Calculated properties

Q: What does r2SCAN-D4//ωB97X-D3(BJ) give for dissociative electron ionisation of an isolated ZnCl(OSiH3) molecule into ZnCl⁺, neutral SiH3O and 2 outgoing electrons (remark: not checked against measurements)?
A: The 0 K thermochemical threshold energy is 13.31 eV.

Task: estimate the r2SCAN+rVV10//rev-vdW-DF2 result for the reaction ScCp3(g) + 63/5 Al(CH3)2Cl(g) → Al3Sc(s) + 33/10 AlCp(g) + 63/10 Al(CH3)Cl2(g) + 3/2 H2(g) + 87/5 CH3(g) (remark: this method missed its lab check, putting depositions too far uphill).
Answer: electronic energy of reaction 35.17 eV, ΔG at 200 °C with each gas at 1 bar 24.29 eV, ΔG at 300 °C with each gas at 1 bar 22.42 eV and ΔG at 400 °C with each gas at 1 bar 20.57 eV

Q: What does ωB97M-V//ωB97X-D3(BJ) give for the gas-phase dissociation AlH2(OtBu)⁻ → AlH(OtBu) + H⁻ (remark: not checked against measurements; the ion is at best metastable)?
A: The fragmentation energy at 0 K is 2.87 eV.

Task: estimate the a mean-field microkinetic model on RPBE//rev-vdW-DF2 (worse than guessing on published processes) result for Ni(CO)4/SiCl4/H2 thermal ALD of NiSi (dosed in that order) on Ni/Si-terminated NiSi(111) (doses: 10 Pa for 2 s then 100 Pa for 10 s then 100 Pa for 10 s, with 5 s purges) (remark: this model missed its lab check; growth from the precursor alone may be false; the model has no sink for the precursor's carbon, so any that stays limits growth; no growth of NiSi; that may be false, as this functional puts deposition too far uphill).
Answer: net Ni gain per ALD cycle at a substrate temperature of 100 °C 0.00 atoms/nm², net Si gain per ALD cycle at a substrate temperature of 100 °C 0.00 atoms/nm², net Ni gain per ALD cycle at a substrate temperature of 200 °C 0.00 atoms/nm², net Si gain per ALD cycle at a substrate temperature of 200 °C 0.00 atoms/nm², net Ni gain per ALD cycle at a substrate temperature of 300 °C 0.00 atoms/nm² and net Si gain per ALD cycle at a substrate temperature of 300 °C 0.00 atoms/nm²

Q: What does PBEsol ΔSCF on r2SCAN geometries give for the Va_N-C_N associate in AlN (aluminum nitride) (charge +2, atom: Al with 2 N at 1.83 Å and 1 C at 1.85 Å, 1.8 Å from the defect) (remark: such values missed their lab check, which had only other elements)?
A: The change in aluminum 2p binding energy from its perfect-crystal value is 0.71 eV.

Q: What does PBE0-D3(BJ) on r2SCAN+rVV10 geometries give for the reaction Si-H + HF → Si-F + H2 of one molecule with one Si-H bond in hydrogenated amorphous silicon, with 10% H (modelled as H12Si108) (at one 1.5 Å bond picked for a low product, with the attacked Si bonded to 1 H and 3 Si, and the leaving H to 1 Si) (remark: a learned potential made the glass)?
A: The computed HOMO–LUMO gap at Γ of the initial molecule-free cell is 2.33 eV, the computed HOMO–LUMO gap of the reactant-complex cell at Γ is 2.33 eV, the computed supercell bandgap at the Γ point in the transition state is 2.30 eV and the computed Eg(Γ) of the product cell is 2.35 eV.

Q: What does transition-state theory on optB88-vdW//r2SCAN+rVV10 give for the reaction [C2H3O2]* + Hf(MeCp)2Me2 → Me* + [C2H3O2]Hf(MeCp)2Me* (Hf(MeCp)2Me2 = dimethylbis(methylcyclopentadienyl)hafnium) at a full inhibitor layer of acetic acid (bound by AcOH + OH* → C2H3O2* + H2O; 6.7 per nm²), less one molecule per cell, on OH-terminated amorphous HfO2 (6.7 OH nm⁻²) (1.19 nm² slab cell, gas phase at 10 Pa) (remark: not checked against measurements; one patch of a glass that a learned potential made; with estimated vibrations)?
A: The log10 k_fwd (k_fwd in s⁻¹, adsorbed reactant) at 250 °C is -3.5.

Q: What does r2SCAN+rVV10 give for an inhibitor layer of bis(dimethylamino)dimethylsilane (bound by SiMe2(NMe2)2 → SiC4H12N* + C2H6N*) on clean W(110) (0.7 molecules per nm² in a 1.48 nm² surface cell)?
A: The fractional coverage based on van der Waals radii is 0.43, the maximum opening diameter is 6.1 Å and the mean height of the topmost atoms of the molecules above the surface is 4.6 Å.

Q: What does r2SCAN + T-matrix and Boltzmann transport give for Zr_Ge in zinc-blende Ge0.5Si0.5 (ordered structure, neutral charge state, off-center Zr, defect concentration 1×10²⁰ cm⁻³) (remark: this method missed its lab check; the real, disordered material conducts heat much less well)?
A: The mean phonon relaxation rate due to defect scattering at 0.5 THz is 0.041 ns⁻¹, the mean phonon relaxation rate due to defect scattering at 1 THz is 0.73 ns⁻¹, the mean phonon relaxation rate due to defect scattering at 1.5 THz is 4.7 ns⁻¹, the mean phonon relaxation rate due to defect scattering at 2 THz is 31 ns⁻¹, the mean phonon relaxation rate due to defect scattering at 3 THz is 110 ns⁻¹ and the mean phonon relaxation rate due to defect scattering at 4 THz is 74 ns⁻¹.

Task: estimate the DFT (r2SCAN) result for a regular Si-O bond near the interface of orthorhombic Hf0.5Zr0.5O2(100) on amorphous SiO2 (0.6 Å into the amorphous SiO2 from interface 1, total charge 0, reaction: Si-O + H2 → Si-H + H-O) (remark: one path at one site in one model; may include a change elsewhere in the stack; not checked against measurements).
Answer: ΔE‡ (forward) 2.76 eV, reverse activation energy 0.58 eV and ΔE = E_final − E_initial 2.17 eV

Task: estimate the ωB97M-V//ωB97X-D3(BJ) result for the reaction NbCl5(OH2)(g) → NbCl4(OH2)(g) + Cl(g) (remark: not checked against measurements).
Answer: BDE at 0 K 2.71 eV

Q: What does ωB97X-D3(BJ) give for gaseous Te(NCO)2 (name: bis(isocyanato)tellurium)?
A: The distance from central Te to ligand N is 2.006 Å and the N–Te–N valence angle is 97 degrees.

Task: estimate the PBE0-D3(BJ) result for the gas-phase reaction MoO2Cl2 + HF → MoO2FCl + HCl (remark: not checked against measurements; the barrier from the reactants' complex may be much higher).
Answer: apparent enthalpy barrier of the single step at 298 K, relative to infinitely separated reactants 39.6 kJ mol⁻¹ and entropy change from separated reactants to the transition state of one step (298 K, 1 bar) -143 J/(mol K)

Q: What does B2GP-PLYP-D3(BJ)//ωB97X-D3(BJ) give for the gas-phase ion-pair formation e⁻ + HfCl2(NH2) → HfCl(NH2)⁺ + Cl⁻ + e⁻ (remark: not checked against measurements)?
A: The 0 K thermochemical threshold energy is 8.57 eV.

Q: What does PBE0-D3(BJ)//ωB97X-D3(BJ) give for Br atom elimination from IrCl3Br upon gas-phase electron capture to leave the IrCl3⁻ anion (remark: not checked against measurements; includes a large, rough spin-orbit shift; a ground state's spin is unsure)?
A: The 0 K thermochemical threshold energy is -1.39 eV.

Q: What does r2SCAN+rVV10 give for polar orthorhombic (Pca21) Hf0.5Zr0.5O2 with Be on 6.25% of the cation sites and compensating vacancies on 3.12% of the O sites (zero stress, single Hf15Zr15Be2O62 SQS, homogeneous polarization switching via the tetragonal phase) (remark: not checked against measurements; the tetragonal structure is distorted; the reversed state isn't stable)?
A: The kinetic barrier to reach the tetragonal polymorph is 21.7 meV per formula unit.